First-principles data

rhombohedral Al₃GaZnMgO₈ (No. 160) by PBE (remark: doubtful: it includes the strain energy of another functional's geometry) => mixing energy relative to Zn₂GaAl₃O₈ and Mg₂GaAl₃O₈ in the R3̄m structure -1.749 meV atom⁻¹